| Compound | Symmetry | Functional | Result |
|---|---|---|---|
| trigonal Pb₃Ga₃SbSi₂O₁₄ | P321 | r2SCAN | Vzz(Pb) 12.7 ×10²¹ V/m²; asymmetry parameter η of the Pb EFG tensor 0.31; Vzz(Ga) -4.89 ×10²¹ V/m²; asymmetry parameter η of the Ga EFG tensor 0.14; modulus of the gallium nuclear quadrupole coupling e²Qq/h 20.2 MHz; maximum gallium nuclear quadrupole resonance (NQR) frequency 10.1 MHz |
| trigonal SrGaOsO₆ | P312 | r2SCAN | mean Bader charge on strontium atoms 1.72 e; mean Bader charge on gallium atoms 2.01 e; mean Bader charge on osmium atoms 2.77 e; mean Bader charge on oxygen atoms -1.08 e |
| Pd9Au2Zn | P4/mmm | r2SCAN | shortest Pd–Pd distance 2.71 Å; shortest Pd–Zn bond length 2.71 Å; shortest Pd–Au bond length 2.78 Å |
| TaCoAs | Pnma | r2SCAN | number of electrons in occupied 5d states per Ta atom 4.3; normalized first moment of the occupied Ta 5d projected density of states about EF -3.35 eV; number of electrons in occupied 3d states per Co atom 8.0; normalized first moment of the occupied Co 3d projected density of states about EF -2.30 eV; number of electrons in occupied 4s states per As atom 1.4; normalized first moment of the occupied As 4s projected density of states about EF -13.48 eV |
| PdAg2Au | I4/mmm | r2SCAN | ε2 at 0.5 eV excluding the intraband (Drude) term 24; ε2 at 0.75 eV excluding the intraband (Drude) term 7.5; ε2 at 1 eV excluding the intraband (Drude) term 5.3; ε2 at 1.25 eV excluding the intraband (Drude) term 12; ε2 at 1.5 eV excluding the intraband (Drude) term 13; ε2 at 2 eV excluding the intraband (Drude) term 11 |
| rhombohedral Sr₂PdZn | R3m | r²SCAN+rVV10 | lightness (L*) 82; a* coordinate in CIELAB color space -2; CIE b* 11; CIELAB chroma C* 11 |
| Cd2SnBr6 | C2/m | r²SCAN+rVV10 | Vzz(Cd) 1.30 ×10²¹ V/m²; asymmetry parameter η of the Cd EFG tensor 0.37; Vzz(Sn) 2.51 ×10²¹ V/m²; asymmetry parameter η of the Sn EFG tensor 0.61 |
| orthorhombic LaYAlGe | Amm2 | r2SCAN | heat of formation -0.74 eV per atom |
| monoclinic C₄H₁₂N₂O₆V₂ | P2₁/c | r²SCAN+U+rVV10 shifted to the HSE06 gap | energy at which direct absorption first reaches 1 per micrometre 4.98 eV; calculated absorption onset relative to the band gap 0.06 eV; energy at which direct absorption first reaches 10 per micrometre 5.08 eV; direct absorption coefficient at 589 nm 0.00 per μm; limiting efficiency of a 0.5-micrometre-thick solar cell based on the direct absorption spectrum 0.0 % |
| SrMg5Ir2 | Immm | r2SCAN | heat of formation -0.31 eV per atom |
| orthorhombic BaCu₂Ge₃O₉·H₂O | Cmcm | r2SCAN | shortest O–H bond length 0.99 Å; shortest Ge–O bond length 1.75 Å; shortest Cu–O bond length 1.92 Å; shortest Ba–O bond length 2.80 Å |
| La3Pd7Ag2 | R-3m | r2SCAN | ε2 at 0.5 eV excluding the intraband (Drude) term 74; ε2 at 0.75 eV excluding the intraband (Drude) term 51; ε2 at 1 eV excluding the intraband (Drude) term 31; ε2 at 1.25 eV excluding the intraband (Drude) term 28; ε2 at 1.5 eV excluding the intraband (Drude) term 27; ε2 at 2 eV excluding the intraband (Drude) term 20 |